Computed values

## hexagonal BiFTe [P6₃mc, hexagonal]
PBE+D3(BJ) results
bulk modulus: 34 GPa

## orthorhombic HfSi₈TiW₂ [Amm2, orthorhombic]
MACE-MPA-0 (machine-learned potential) results
remark: doubtful: it relaxed to a cell whose proportions differ from the given one's by over 8%
bulk modulus: 139 GPa

## hexagonal MoSe₂Te₂W [P6̄m2, hexagonal]
rev-vdW-DF2 results
bulk modulus: 46 GPa

## hexagonal CaLiP [P6̄2m, hexagonal]
AM05 results
bulk modulus: 52 GPa

## cubic CsGeI₆Rb [F4̄3m, cubic]
MACE-MPA-0 (machine-learned potential) results
bulk modulus: 11 GPa

## In3P2As [Imm2]
GFN1-xTB (tight binding) results
bulk modulus: 62 GPa

## tetragonal Be₃CdO₄ [I4̄2m, tetragonal], in the unit cell of Be₃ZnO₄
DFT (PBE) results
bulk modulus: 242 GPa

## CsSnClI2 [Pmmm]
DFT (PBEsol) results
bulk modulus: 19 GPa

## orthorhombic CoIrRuTa [Pmmm, orthorhombic]
MACE-MPA-0 (machine-learned potential) results
bulk modulus: 298 GPa

## monoclinic In₈N₇Sb [Cm, monoclinic]
SevenNet-l3i5 (machine-learned potential) results
bulk modulus: 102 GPa

## orthorhombic AlGaInP₃ [Imm2, orthorhombic]
GFN1-xTB (tight binding) results
bulk modulus: 72 GPa

## rock-salt LiBr [Fm-3m]
r2SCAN meta-GGA results
bulk modulus: 28 GPa
measured: bulk modulus = 23.8 GPa